Simulation summary

* post-reaction complex of the gas-phase protolysis RhCl2I + HI → RhClI2 + HCl, triplet: PBE0-D3(BJ)//ωB97X-D3(BJ) (remark: not checked against measurements) enthalpy at 298 K relative to the separated reactants -79.8 kJ/mol
* initial complex formed between W(CH3O)Cl4 and CH3OH in the gas phase before protolytic cleavage to W(CH3O)2Cl3 and HCl, doublet: r2SCAN-D4//ωB97X-D3(BJ) (remark: not checked against measurements; strong spin-orbit coupling is left out) enthalpy at 298 K relative to the separated reactants -87.0 kJ/mol
* pre-reaction complex for the gas-phase abstraction reaction RuH2(PF3)4 + H → RuH(PF3)4 + H2, doublet: PBE0-D3(BJ)//ωB97X-D3(BJ) (remark: not checked against measurements) enthalpy at 298 K relative to the separated reactants -0.5 kJ/mol
* reactant complex of the gas-phase reaction Hf(CH3O)3Cp + Si(OH)3(Si(OH)3) → Hf(Si(OH)3)(CH3O)2Cp + Si(OH)3(OCH3), singlet; second reactant: a molecular model of an oxygen vacancy, which is an Si-Si bond; surface modeled: silica: ωB97M-V//ωB97X-D3(BJ) (remark: not checked against measurements) enthalpy at 298 K relative to the separated reactants -86.0 kJ/mol
* precursor complex in the gas-phase ligand metathesis of TaH(CH3)3Cl with BH3 giving TaH2(CH3)3 and BH2Cl, singlet: ωB97M-V//ωB97X-D3(BJ) (remark: not checked against measurements) enthalpy at 298 K relative to the separated reactants -182.5 kJ/mol
* the reactant complex of the gas-phase reaction Hf(CH3O)(MeCp)2(CH3) + Si(O)(OSiH3)2 → Hf(OSi(OCH3)(OSiH3)2)(MeCp)2(CH3), singlet; second reactant: a molecular model of a silanone, which is an Si=O; surface modeled: silica: r2SCAN-D4//ωB97X-D3(BJ) (remark: not checked against measurements) enthalpy at 298 K relative to the separated reactants -178.9 kJ/mol
* an intermediate of the gas-phase silylation Pt(CH3)2(cod) + Si2Cl6 → Pt(SiCl3)(CH3)(cod) + SiCl3CH3, singlet, whose only reacting bonds are the old Pt-C and the new Pt-Si; cod: 1,5-cyclooctadiene: r2SCAN-D4//ωB97X-D3(BJ) (remark: not checked against measurements) enthalpy at 298 K relative to the separated reactants -49.7 kJ/mol
* the reactant complex of the gas-phase protolysis MoCp2Cl2 + CH3OH → Mo(CH3O)Cp2Cl + HCl, singlet: PW6B95-D3(BJ)//ωB97X-D3(BJ) (remark: not checked against measurements) enthalpy at 298 K relative to the separated reactants -39.7 kJ/mol